Computed values

Compound	Symmetry	Theory	Remark	Result
Cr2ZrO4	No. 88	DFT-r2SCAN	-	maximum local magnetic moment 2.74 μB; volume magnetization μ0M 0.00 T; energy gain of the FM state over the most stable alternative spin configuration -313 meV per magnetic atom
Co2Ni4Si3	No. 62	DFT-r2SCAN	the magnetic order is undecided	maximum local magnetic moment 0.31 μB; volume magnetization μ0M 0.08 T; unsigned degree of spin polarisation at EF 31 %; energy gain of the FM state over the most stable alternative spin configuration 1 meV per magnetic atom
SrCa2BiN3	No. 35	DFT-r2SCAN	the magnetic order is undecided	maximum local magnetic moment 0.15 μB; volume magnetization μ0M 0.01 T; unsigned degree of spin polarisation at EF 17 %
YRuVO6	Pmna	DFT-r2SCAN	-	maximum local magnetic moment 0.96 μB; volume magnetization μ0M 0.00 T